Calculated properties

low-density a-InGaZnO4 model with ρ = 5.24 g·cm⁻³, Zn atom (bonded to 4 O; 3.47 Å from the defect) at an O vacancy (charge 0; the missing O was bonded to 1 Ga and 2 Zn; nearest metals Zn at 1.4 Å, Zn at 1.6 Å, Ga at 1.6 Å, Zn at 3.5 Å and Ga at 3.6 Å) | r2SCAN (remark: not checked against measurements; a learned potential made the glass; with the core hole its sign may differ) | Zn 1s binding energy shift in the initial-state approximation, relative to the Zn mean in the pristine film: -0.20 eV | initial-state contribution to the Zn 1s binding energy shift, referenced to the same atom with no defect present: 0.10 eV
gas-phase reaction TaCl2(OiPr)3 → TaCl(OiPr)3 + Cl | a collision-limit estimate on PBE0-D3(BJ) (remark: not checked against measurements) | common logarithm of an upper bound on the high-pressure-limit rate constant in s⁻¹ at 200 °C: -30.6 | common logarithm of an upper bound on the high-pressure-limit rate constant in s⁻¹ at 300 °C: -22.2 | common logarithm of an upper bound on the high-pressure-limit rate constant in s⁻¹ at 400 °C: -16.3
SiClOH_ads → SiOH_ads + Cl_ads on silicon-terminated tetragonal WSi2(112) | harmonic transition-state theory on optB88-vdW//rev-vdW-DF2 (remark: the same calculation in rev-vdW-DF2 missed its lab check on barriers; a lower minimum than the products' lies just after the saddle) | log10 of the reverse rate constant in s⁻¹ at 300 °C, per site at unit coverages: 8.5
clean (110) surface of NiAl, C atom (bonded to 3 H and N; one of 8 alike) of intact adsorbed Hf(NMe2)4, coverage 1.08 × 10¹⁴ cm⁻² | r2SCAN ΔSCF on r2SCAN+rVV10 geometries (remark: its lab check passed, but had no case like this) | C 1s XPS peak position on a Fermi-referenced binding-energy scale calibrated with one measured line: 285.34 eV
rutile SnO2 (space group P42/mnm), tin–oxygen divacancy, charge -1, spin 1/2, about C1 symmetry, nucleus: O with 2 Sn at 2.07 to 2.09 Å, with the most spin | PBEsol on HSE06 geometries | ¹⁷O isotropic hyperfine coupling constant: -22.7 MHz | ¹⁷O dipolar hyperfine coupling T (A∥ = a_iso + 2T): -97.1 MHz | eQV_zz/h at the ¹⁷O nucleus: -8.61 MHz | atomic spin population (Voronoi partitioning): 0.673 electrons
gas-phase silylation MoCp(CO)2(NO) + SiH4 → Mo(SiH3)(CO)2(NO) + CpH | ωB97M-V//ωB97X-D3(BJ) (remark: not checked against measurements; the saddle lies below the separated products) | enthalpy of activation at 298 K (singlet pathway, from separated reactants): 229.7 kJ/mol
the gas-phase reaction Ba(NMe2)2 → BaH(NMe2) + MeN=CH2 | transition-state theory on r2SCAN-D4//PBE0-D3(BJ) (remark: not checked against measurements; the saddle lies below the separated products) | log10 of the high-pressure-limit rate constant in s⁻¹ at 200 °C: -0.6 | log10 of the high-pressure-limit rate constant in s⁻¹ at 300 °C: 2.9 | log10 of the high-pressure-limit rate constant in s⁻¹ at 400 °C: 5.2
Nb adatom on free-standing graphene with a F-passivated six-atom pore (one ring missing), one F on each of the 6 rim atoms | RPBE on r2SCAN+rVV10 geometries (remark: the same calculation in r2SCAN+rVV10 missed its lab check; a lower state that displaces an atom of the sheet isn't counted) | binding energy at the most stable site, relative to the free atom (positive = bound): 1.14 eV | relative energy of the deepest site (zero: adatom on pristine sheet): -0.41 eV